At the rigid-ion Morse (force field) level, Al2CaO5Sr (Cm, #8) shows a G_VRH of 52.81 GPa, a VRH Young's modulus of 141.1 GPa, a maximum zone-centre vibrational frequency of the computational cell of 822.7 cm^-1, a Voigt-Reuss-Hill Poisson ratio ν_VRH of 0.336, a longitudinal wave speed cL in a polycrystal of 7.258 km/s and a polycrystalline transverse sound velocity of 3.607 km/s. At the PBEsol level, AlBiN2Sc4 (Amm2, #38) shows an electronic DOS in a window of about ±0.4 eV centered on the Fermi energy of 0.496 states/eV per atom. According to r²SCAN, C substituting for O (site 3 of 3) in Ru2O5 (C2/c) (1 in 20) has a unit-cell edge length a of 12.24 angstrom, a lattice constant b of 4.722 angstrom, a length of lattice vector c of 5.266 angstrom, an average of the 3 shortest interatomic distances from the doping site of 1.956 angstrom and a volume change per atom of 1.162 %. According to r²SCAN, the (10-11) surface of Y2Ga3Al3 (R-3m) (10.4 Å film) has an electronic DOS in a window of about ±0.2 eV centered on the Fermi energy of 0.409 states/eV per atom.